Computed values

SrAgBi (#194); r2SCAN+rVV10; total magnetic moment per atom 0.0 Bohr magnetons per atom
Mo2CuAl5 (#115); DFT (r2SCAN); total magnetic moment per atom 0.0 Bohr magnetons per atom
YRh3B2 (#191); DFT (r2SCAN); E_f -0.8 eV atom⁻¹
BaIrF6 (R-3); DFT (r2SCAN); E_f -2.7 eV atom⁻¹
tetragonal LiYO2 (I41/amd); hybrid DFT (HSE06); calculated smallest direct band-gap energy Eg,dir 5.95 eV
Si: the Si(001) surface with 1 F added and 3 Si removed, structure c3ea34; DFT (r2SCAN); energy change from the start -1.28 eV
C11H9O10 (#147); DFT (r2SCAN); volume per atom 12 Å3/atom
lucabindiite (KAs4O6Cl); hybrid DFT (HSE06); calculated smallest direct band-gap energy Eg,dir 4.84 eV
PtS2 (#14); r2SCAN+D4; calculated monolayer Eg,dir − Eg 0.01 eV; single-layer E_vac − E_VBM (E_vac − EF for a metal) 5.87 eV; vacuum-level shift from one side of a freestanding layer to the other 0.00 eV; calculated band gap increase from bulk to freestanding monolayer 0.53 eV; net sheet magnetisation of a free-standing layer 0 μB per nm²
Ce4B3C4 (#10); r2SCAN+rVV10; total magnetic moment per atom 0.0 Bohr magnetons per atom
NaBa2VO5 (#62); DFT (r2SCAN); volume per atom 17 Å3/atom
BaTiSi3O9 (#188), ion: Cu, by: interstitial, directions: 3; r2SCAN (on a learned potential's structures, which DFT didn't relax again where its forces were small, with any size correction from that potential's own relaxations); 3D percolation barrier for interstitial Cu migration 1.77 eV